Computed values

Task: estimate the LAK on r²SCAN geometries result for an O atom (bonded to 2 Ga and 1 Zn; 3.45 Å from the defect) at an O vacancy (charge 0; the missing O was bonded to 1 In and 3 Zn; nearest metals In at 1.5 Å, Zn at 2.0 Å, Zn at 2.1 Å, Zn at 2.2 Å and Ga at 3.9 Å) in non-crystalline InGaZnO₄ (remark: such values missed their lab check; a learned potential made the glass).
Answer: ¹⁷O NMR quadrupolar coupling parameter C_Q 4.81 MHz